Task: estimate the r²SCAN result for neutral Vac_C (next to 3 Ta and 3 W) in VW2Ta5C8 (Cm) (pure-element reservoirs, 48-atom supercell).
Answer: formation energy -0.04 eV